r2SCAN on r2SCAN+rVV10 geometries run on bare RuAl(110), Cl atom (bonded to Si) of intact adsorbed SiHCl3, coverage 1.00 per nm² (remark: at best metastable, as a reacted form is lower) finished: Cl Bader charge (ground state) = -0.74 e
r2SCAN on r2SCAN+rVV10 geometries run on bare C54-TiSi2(001), Cl atom (bonded to Si, and to Ti of the surface; one of 2 alike) of intact adsorbed SiCl4, coverage 0.64 per nm² (remark: the thin slab distorts; the surface is metastable, as it has a lower form; at best metastable, as a reacted form is lower) finished: Cl Bader charge (ground state) = -0.76 e, Bader charge on Cl in the core-hole state, including the charge of the hole = -0.19 e, ΔN_Bader of the adsorbate (core-hole state minus ground state, overestimates charge transfer) = 0.79
r2SCAN on r2SCAN+rVV10 geometries run on bare Cu(111) slab, Cl atom (in Cl2Mo; bonded to Mo, and to Cu of the surface; one of 2 alike) of the adsorbed product of the step MoCl3* → MoCl2* + Cl* (earlier: MoCl5 dissociates at its bond to Cl, then the fragment gives Cl to the face), surface coverage 1.14 nm⁻² (remark: the product may have lower forms) finished: Cl Bader charge (ground state) = -0.58 e, Bader charge on Cl in the core-hole state, including the charge of the hole = -0.03 e, ΔN_Bader of the adsorbate (core-hole state minus ground state, overestimates charge transfer) = 0.73
r2SCAN on r2SCAN+rVV10 geometries run on bare TiN(100), Cl atom (bonded to Ti of the surface) of the adsorbed product of the step MoO2Cl2 → MoO2Cl* + Cl*, coverage 0.86 per nm² (remark: the product may have lower forms) finished: Cl Bader charge (ground state) = -0.67 e, Bader charge on Cl in the core-hole state, including the charge of the hole = 0.00 e, ΔN_Bader of the adsorbate (core-hole state minus ground state, overestimates charge transfer) = 0.45
r2SCAN on r2SCAN+rVV10 geometries run on O-precovered Ru(0001) (0.25 ML, hcp sites, 2×2), Cl atom (in BCl2; bonded to B, and to Ru of the surface) of reacted BCl3 (split into BCl2 (on O and Ru) and Cl (on Ru)), surface coverage 0.99 nm⁻² (remark: other products may be lower) finished: Cl Bader charge (ground state) = -0.62 e, Bader charge on Cl in the core-hole state, including the charge of the hole = -0.05 e, ΔN_Bader of the adsorbate (core-hole state minus ground state, overestimates charge transfer) = 0.47
r2SCAN on r2SCAN+rVV10 geometries run on amorphous Al2O3 with 7.2 OH per nm², Cl atom (no bond to the surface; accepting 2 H bonds from O) of reacted Si(nPr)Cl3 (split into C3H7Cl2Si (on O) and Cl (with no bond to the surface)), coverage 0.90 per nm² (remark: one small patch, and a learned potential made the glass; the surface is metastable, as it has a lower form; other products may be lower) finished: Cl Bader charge (ground state) = -0.73 e, Bader charge on Cl in the core-hole state, including the charge of the hole = 0.06 e, ΔN_Bader of the adsorbate (core-hole state minus ground state, overestimates charge transfer) = 0.16
r2SCAN on r2SCAN+rVV10 geometries run on bare Si(100), with buckled dimers (p(2×2)), Cl atom (bonded to Ta; Cl-Ta 2.30 Å) of intact adsorbed TaCl5, coverage 0.85 per nm² (remark: partly dissociated, with a bond stretched by over 18%; at best metastable, as a reacted form is lower; less sure, as electrons probably drifted into a level that the hole pulls down; a charge-transfer final state, so the main line may lie higher) finished: Bader charge on Cl in the core-hole state, including the charge of the hole = 0.09 e, ΔN_Bader of the adsorbate (core-hole state minus ground state, overestimates charge transfer) = 0.57
r2SCAN on r2SCAN+rVV10 geometries run on bare monoclinic ZrO2(-111), Cl atom (in Cl2HSi; bonded to Si, and to Zr of the surface; one of 2 alike) of reacted SiHCl3 (split into Cl2HSi (on O and Zr) and Cl (on Zr)), coverage 0.75 per nm² (remark: other products may be lower) finished: Cl Bader charge (ground state) = -0.75 e, Bader charge on Cl in the core-hole state, including the charge of the hole = 0.01 e, ΔN_Bader of the adsorbate (core-hole state minus ground state, overestimates charge transfer) = 0.16
r2SCAN on r2SCAN+rVV10 geometries run on bare Co(0001) slab, Cl atom (in C3H7ClSi; bonded to Si, and to Co of the surface) of reacted Si(nPr)Cl3 (split into C3H7ClSi (on Co) and 2 × Cl (on Co)), surface coverage 1.19 nm⁻² (remark: other products may be lower) finished: Cl Bader charge (ground state) = -0.73 e, Bader charge on Cl in the core-hole state, including the charge of the hole = -0.09 e, ΔN_Bader of the adsorbate (core-hole state minus ground state, overestimates charge transfer) = 0.75
r2SCAN on r2SCAN+rVV10 geometries run on (0001) face of beta-Si₃N₄ bearing 6.0 NH₂ and 6.0 NH species per square nanometre, Cl atom (bonded to Nb; accepting 2 H bonds from N; one of 5 alike) of intact adsorbed NbCl5, surface coverage 0.67 nm⁻² finished: Cl Bader charge (ground state) = -0.54 e, spread of the Cl 2p3/2 initial-state shifts across like atoms (highest minus lowest) = 0.21 eV
r2SCAN on r2SCAN+rVV10 geometries run on clean (0001) surface of hexagonal La₂O₃, Cl atom (bonded to 3 La of the surface) of the adsorbed product of the step HfCl4 → HfCl3* + Cl*, surface coverage 0.83 nm⁻² (remark: the product may have lower forms; a little less sure, as it converged slowly) finished: Bader charge on Cl in the core-hole state, including the charge of the hole = 0.01 e, ΔN_Bader of the adsorbate (core-hole state minus ground state, overestimates charge transfer) = 0.19
r2SCAN on r2SCAN+rVV10 geometries run on H/Si₀.₅Ge₀.₅(100)-(2×1) with two H per dimer, one on each atom, Cl atom (bonded to Zr; one of 4 alike) of intact adsorbed ZrCl4, surface coverage 0.82 nm⁻² (remark: one random arrangement of the alloy) finished: Cl Bader charge (ground state) = -0.58 e, Bader charge on Cl in the core-hole state, including the charge of the hole = 0.10 e, ΔN_Bader of the adsorbate (core-hole state minus ground state, overestimates charge transfer) = 0.20, spread of the Cl 2p3/2 initial-state shifts across like atoms (highest minus lowest) = 0.14 eV